Calculated properties

compound & case & theory & result \\
\hline
homogeneous gas-phase protolytic reaction between TiCl2F2 and HF producing TiClF3 and HCl & - & ωB97X-D3(BJ) & length of the reacting Ti–Cl bond in the first reactant 2.17 Å; MBO(Ti–Cl) for the reacting bond in the first reactant 1.15; Hirshfeld charge of Ti in the first reactant 0.63 e; length of the reacting H–F bond in the second reactant 0.93 Å; Mayer bond order of the reacting H-F bond in the second reactant 0.97 \\
gas-phase ligand-exchange intermediate (reactants TiHCl3 + BH3, products TiH2Cl2 + BH2Cl) & singlet, with both the old and the new bonds & ωB97X-D3(BJ) & d(Ti–Cl) for the bond broken by the reaction 2.41 Å; Ti–Cl Mayer BO (bond cleaved in the reaction) 0.55; d(B–H) for the bond broken by the reaction 1.25 Å; B–H Mayer BO (bond cleaved in the reaction) 0.73; Ti-H internuclear distance for the bond formed in going from reactants to products 1.99 Å; Mayer bond index of the Ti-H bond that the reaction creates 0.24 \\